Computed values

At the PBE level, HfW3S4O4 (Cmmm) (+0.75% biaxial strain in the (001) plane) shows an a of 7.039 angstrom, a length of lattice vector b of 8.630 angstrom, a c of 6.070 angstrom, a density of 8.307 g/cc, a mean NN distance of 2.178 angstrom and a shortest S–X distance (X in the first shell) of 2.404 angstrom.
At the PBE level, Mg₄Zn₃O₇ (Imm2) (+2% biaxial strain parallel to (010)) shows an a of 3.096 angstrom, a length of lattice vector b of 4.210 angstrom, a c of 21.65 angstrom, a density of 4.771 g/cc, a mean NN distance of 2.105 angstrom and a shortest O–X distance (X in the first shell) of 2.105 angstrom.
At the PBEsol level, MgFeO3 (R-3) shows an a of 4.918 angstrom, a c of 13.59 angstrom, a density of 4.485 g/cc and a mean NN distance of 1.905 angstrom.
According to PBEsol, CuO (P42/mmc) has an a of 2.906 angstrom, a c of 5.123 angstrom, a density of 6.106 g/cc, a mean NN distance of 1.937 angstrom and a minimum nearest-neighbour distance for Cu of 1.937 angstrom. When CuO (tenorite, C2/c) is measured, the density is 6450 kg/m³.
According to PBE, tetragonal Bi₄Ti₃O₁₂ (I4/mmm before relaxation) has an a of 3.840 angstrom, a c of 33.28 angstrom, a density of 7.927 g/cc, a mean NN distance of 2.054 angstrom and a minimum nearest-neighbour distance for Bi of 2.312 angstrom. When it is measured, a = 3.866 Å (Aurivillius, I4/mmm) and the density is 7.96 g/cm³ (tetragonal).
At the PBE level, a two-dimensional (2D) nanosheet of PtZrTiS₆ shows an a of 6.044 angstrom, a mean NN distance of 2.447 angstrom and a distance between the outermost atomic planes of 2.882 angstrom.
According to PBEsol, Ti₃V₂CN₄ (R3m) has an a of 2.946 angstrom, a c of 36.07 angstrom, a density of 5.759 g/cc, a mean NN distance of 2.071 angstrom, a shortest N–X distance (X in the first shell) of 2.052 angstrom and a distance from nitrogen to the furthest atom in its first coordination sphere of 2.113 angstrom.
At the LDA level, B₂NP (R3m) (-1% biaxial strain parallel to (0001)) shows an a of 2.847 angstrom, a c of 14.38 angstrom, a density of 3.287 g/cc, a mean NN distance of 1.666 angstrom, a shortest P–X distance (X in the first shell) of 1.827 angstrom and a distance from phosphorus to the furthest atom in its first coordination sphere of 1.954 angstrom.
At the PBEsol level, Li₂IrReO₆ (R3) (+1% biaxial strain parallel to (0001)) shows an a of 5.113 angstrom, a c of 13.17 angstrom, a density of 8.160 g/cc, a mean NN distance of 1.925 angstrom, a shortest Li–X distance (X in the first shell) of 1.947 angstrom and a distance from lithium to the furthest atom in its first coordination sphere of 1.956 angstrom.
At the PBEsol level, ZrVSiGe (Pmm2) (-1.2% biaxial strain in the (001) plane) shows an a of 3.454 angstrom, a length of lattice vector b of 3.880 angstrom, a c of 4.732 angstrom, a density of 6.360 g/cc, a mean NN distance of 2.622 angstrom and a shortest Ge–X distance (X in the first shell) of 2.613 angstrom.
According to PBEsol, Ba₄ZrO₆ (R-3c) has an a of 10.34 angstrom, a c of 12.86 angstrom, a density of 6.168 g/cc and a mean NN distance of 2.357 angstrom.
According to r2SCAN, TiNb₂TaC₄ (P2/m) (ε_[010] = +2.4%, uniaxial) has an a of 5.410 angstrom, a length of lattice vector b of 3.215 angstrom, a c of 5.421 angstrom, a density of 8.653 g/cc, a mean NN distance of 2.205 angstrom and a shortest Ti–X distance (X in the first shell) of 2.190 angstrom.
At the PBEsol level, ZrTaGe₂ (Pmm2) (at p = 5 GPa) shows an a of 3.012 angstrom, a length of lattice vector b of 4.294 angstrom, a c of 5.291 angstrom, a density of 10.13 g/cc, a mean NN distance of 2.753 angstrom and a shortest Zr–X distance (X in the first shell) of 2.796 angstrom.
According to PBE, CaGa₂As₂ (R-3m) (ε_[11-20] = +2%, uniaxial) has an a of 4.045 angstrom, a c of 25.09 angstrom, a density of 4.560 g/cc, a mean NN distance of 2.611 angstrom, a shortest As–X distance (X in the first shell) of 2.547 angstrom and a distance from arsenic to the furthest atom in its first coordination sphere of 2.574 angstrom. Experimentally, unstrained CaGa2As2 (trigonal) has a density of 4.793 g/cm³ (200 K, calculated from X-ray cell).
According to PBE, ordered Zr₀.₅Ti₀.₅Si₂ (F222) (+1.6% biaxial strain parallel to (001)) has an a of 5.047 angstrom, a length of lattice vector b of 8.628 angstrom, a c of 8.766 angstrom, a density of 4.375 g/cc, a mean NN distance of 2.612 angstrom and a shortest Si–X distance (X in the first shell) of 2.592 angstrom.
At the PBEsol level, CdSiN₂ (R3m) shows an a of 3.133 angstrom, a c of 17.13 angstrom, a density of 5.766 g/cc and a mean NN distance of 1.833 angstrom.